- OsNpB<sub>4</sub> in Cmmm, no. 65: PBEsol Hubbard-I f-to-conduction-band excitation energy 0.3 eV
- Al<sub>4</sub>Gd<sub>2</sub>La in Immm, no. 71: PBEsol Hubbard-I f-to-conduction-band excitation energy 7.6 eV
- NpAs in Fm-3m, no. 225: PBEsol Hubbard-I f-to-conduction-band excitation energy 1.2 eV